Computed values

ordered PbS₀.₆Se₀.₄ (R3̄m) (+4.5% biaxial strain in the (0001) plane, other dimensions held) was studied in RPBE, where its computed electronic band gap equals 0.66 eV.
KLiMoCl6 (F-43m) was studied in DFT-PBE, where its computed electronic band gap equals 0.00 eV.